Computed values

Compound	Symmetry	System	Method	Remark	Result
YTaAg3Ga3	P-4m2	+1.5% biaxial strain in (110), no Poisson relaxation	PET-OMAD-S (machine-learned potential)	-	total energy per atom referenced to zero strain 5.332 meV/atom; mean in-plane stress (negative in compression) 3.094 GPa
InGaAlN3	P3m1	-	DFT-PBE	doubtful	hole effective mass mh* harmonically averaged over directions 0.415 m0